We ran PET-OMAD-S (machine-learned potential) on In3AsSb2 [P3m1, no. 156] and found that its enthalpy of formation is -0.1 eV per atom.